Computed values

Within ωB97M-V/SMD//B3LYP-D4, the third transition state in the aqueous cleavage of the Si-C bond of SiF3-CH2SiH3 (a cluster model of SiC or SiCO) by water (3 further explicit waters, in pure water, associative path; at this point: Si-C breaks and H transfer) is found to have a Si(central)–C(leaving) Wiberg index of 0.49, a net atomic charge of the silicon centre from intrinsic atomic orbitals of 1.98 e and a q_IAO(leaving C) of -1.10 e. Within ωB97M-V/SMD//B3LYP-D4, the intermediate in the aqueous cleavage of the Si-C bond of Si(CH2SiH3)2(OH)-CH2SiH3 (a cluster model of SiC or SiCO) by F⁻ (3 further explicit waters, etchant at 1 mol/L, associative path; at this point: adduct) is found to have a Si(central)–C(leaving) Wiberg index of 0.78, a net atomic charge of the silicon centre from intrinsic atomic orbitals of 1.56 e, a q_IAO(leaving C) of -1.07 e and a Si-F Wiberg bond order (new bond) of 0.41.